Simulation summary

Within HSE06, TaNb4W5 (P4/mmm) is found to have a lowest Γ-point phonon frequency excluding acoustic modes (imaginary reported as negative) of 34.96 cm^-1.
Within rVV10, C46H54Si2 (P-1) is found to have a lowest Γ-point phonon frequency excluding acoustic modes (imaginary reported as negative) of 29.65 cm^-1.
Ti4ReSe8 (C2/m) was studied in PET-OMat-S (machine-learned potential), where its lowest Γ-point phonon frequency excluding acoustic modes (imaginary reported as negative) equals 95.62 cm^-1.
Sr3Sc3Ge2NbO14 (P321, no. 150) was studied in MACE-MPA-0 (machine-learned potential), where its lowest Γ-point phonon frequency excluding acoustic modes (imaginary reported as negative) equals 21.95 cm^-1.
Within HSE06, Nb2Ti3V4 (P-3m1, no. 164) is found to have a lowest Γ-point phonon frequency excluding acoustic modes (imaginary reported as negative) of 111.6 cm^-1.
Ni3Pt5Si4 (C2) was studied in PBEsol, where its lowest Γ-point phonon frequency excluding acoustic modes (imaginary reported as negative) equals 87.06 cm^-1.
Y4SnN5 (I4/m, no. 87) was studied in PET-MAD-S 1.6 (machine-learned potential), where its lowest Γ-point phonon frequency excluding acoustic modes (imaginary reported as negative) equals 63.74 cm^-1.
Within rev-vdW-DF2, Cs3RbBr4 (Im-3m, no. 229) is found to have a lowest Γ-point phonon frequency excluding acoustic modes (imaginary reported as negative) of 35.08 cm^-1.
YPdMn (Pmma, no. 51) was studied in PET-OMat-S (machine-learned potential) (remark: not the ground state; doubtful: it relaxed to a cell whose proportions differ from the given one's by over 8%), where its lowest Γ-point phonon frequency excluding acoustic modes (imaginary reported as negative) equals 63.92 cm^-1.
Within EAM (force field), AgCu2Al3 (P-3m1, no. 164) is found to have a lowest Γ-point phonon frequency excluding acoustic modes (imaginary reported as negative) of 41.21 cm^-1.
Within WC, Ca2CdH6 (I4/mmm, no. 139) is found to have a lowest Γ-point phonon frequency excluding acoustic modes (imaginary reported as negative) of -267.3 cm^-1.
Cs3RbNa2BiAs (P3m1, no. 156) was studied in MACE-MPA-0 (machine-learned potential), where its lowest Γ-point phonon frequency excluding acoustic modes (imaginary reported as negative) equals 27.80 cm^-1.
RuZrVN2 (R3m) was studied in PET-OMat-S (machine-learned potential), where its lowest Γ-point phonon frequency excluding acoustic modes (imaginary reported as negative) equals 102.2 cm^-1.
C22H24Te4 (P-1, no. 2) was studied in rVV10, where its lowest Γ-point phonon frequency excluding acoustic modes (imaginary reported as negative) equals 12.18 cm^-1.
Li3SbO4 (I4/mmm) was studied in PBEsol, where its lowest Γ-point phonon frequency excluding acoustic modes (imaginary reported as negative) equals -127.2 cm^-1, its ⟨ε∞⟩ equals 4.092, its static refractive index n(0) averaged over directions equals 2.023 and its signed birefringence (nε − nω) equals -0.037.
NaCdI3 (R-3) was studied in MACE-MPA-0 (machine-learned potential), where its lowest Γ-point phonon frequency excluding acoustic modes (imaginary reported as negative) equals 34.52 cm^-1.
LuPtC2 (P4/nmm) was studied in HSE06, where its lowest Γ-point phonon frequency excluding acoustic modes (imaginary reported as negative) equals -132.6 cm^-1.
Si2GeSn (Pmm2, no. 25) (+4.5% (001) biaxial strain, out-of-plane dimension fixed) was studied in PET-OMAD-S (machine-learned potential), where its lowest Γ-point phonon frequency excluding acoustic modes (imaginary reported as negative) equals 82.22 cm^-1.
Zr3Ir2Cu (Cmmm, no. 65) was studied in SevenNet-l3i5 (machine-learned potential) (remark: doubtful: it relaxed to a cell whose proportions differ from the given one's by over 8%), where its lowest Γ-point phonon frequency excluding acoustic modes (imaginary reported as negative) equals -53.96 cm^-1.
NdAs2O4Cl (P4/mmm, no. 123) was studied in MACE-MPA-0 (machine-learned potential), where its lowest Γ-point phonon frequency excluding acoustic modes (imaginary reported as negative) equals -250.8 cm^-1.
BaTa4C6 (P4/mmm, no. 123) was studied in SevenNet-0 (machine-learned potential), where its lowest Γ-point phonon frequency excluding acoustic modes (imaginary reported as negative) equals 54.43 cm^-1.
Within MACE-MPA-0 (machine-learned potential), InAl2B2Sb4P (Imm2) is found to have a lowest Γ-point phonon frequency excluding acoustic modes (imaginary reported as negative) of 52.27 cm^-1.
Li3BiO4 (I4/mmm, no. 139) was studied in SevenNet-0 (machine-learned potential), where its lowest Γ-point phonon frequency excluding acoustic modes (imaginary reported as negative) equals -128.8 cm^-1.
InAlAs2 (P3m1, no. 156) (-3% (11-20) biaxial strain, out-of-plane dimension fixed) was studied in PET-OMAD-S (machine-learned potential), where its lowest Γ-point phonon frequency excluding acoustic modes (imaginary reported as negative) equals 38.48 cm^-1.